Crystal  Symmetry  Theory  Inversion energy by r2SCAN (negative if inverted) [eV]
PdTl2  I4/mcm  r2SCAN with spin-orbit coupling  -1.05
Bi2SnTe4  R-3m  r2SCAN with spin-orbit coupling  -0.46
BaPo2  P42/mnm  r2SCAN with spin-orbit coupling  -0.05
La2SbN  P4/nmm  r2SCAN with spin-orbit coupling  -0.13
ZrAsTe  Immm  r2SCAN with spin-orbit coupling  -1.78
Tl2HgSnTe4  I-42m  r2SCAN with spin-orbit coupling  0.98
skippenite (Bi2TeSe2)  R-3m  r2SCAN with spin-orbit coupling  0.08
Bi3TeBr  R3m  r2SCAN with spin-orbit coupling  -0.01